In-Ga-Zn oxide (amorphous, 4:1:1 metal atomic ratio), O atom (neighbours In at 2.07 Å (which has 6 O), In at 2.16 Å (6 O), In at 2.23 Å (6 O), In at 2.41 Å (6 O)), quenched, defect-free, sample ID 7; HSE06 ΔSCF on r2SCAN geometries (remark: not checked against measurements; a learned potential made the glass); oxygen 1s core-level binding energy minus its mean value in the film without defects -0.85 eV
amorphous Al2O3 film on amorphous InGa3Zn2O8, O atom (bonded to 3 Al at 1.80 to 2.06 Å; 5.1 Å from the defect's centre; 3.2 Å into the amorphous Al2O3 from the interface) at an O vacancy (charge 0; 1.2 Å into the amorphous Al2O3 from the interface) in a stack; r2SCAN ΔSCF on HSE06 geometries (remark: atoms' shifts narrowly missed their lab check; one small model of the interface; includes a wider rearrangement of the stack; atoms move off their sites); ΔBE (O 1s, same atom, with defect minus without) 0.51 eV